Computed values

At the r²SCAN level, interstitial sulfur in Ni3Si [Pm-3m, #221] (at 1 bar S2, assuming no compound formation) (remark: not checked against measurements; the small cell strains the interstitial, raising its energy) shows a log10 of the solubility in S atoms per host atom (100 °C) of -53.8, a log10 of the solubility in S atoms per host atom (400 °C) of -31.8 and a log10 of the solubility in S atoms per host atom (800 °C) of -21.6.
According to RPBE on rescaled r2SCAN geometries, interstitial sulfur in Pt [Fm-3m, #225] (H2S/H2 atmosphere at 1 bar per gas, in the absence of compound formation) (remark: not checked against measurements; run without spin, though r2SCAN would give the crystal moments; the small cell strains the interstitial, raising its energy) has a log10 of the solubility in S atoms per host atom (100 °C) of -39.5, a log10 of the solubility in S atoms per host atom (400 °C) of -23.1 and a log10 of the solubility in S atoms per host atom (800 °C) of -15.3.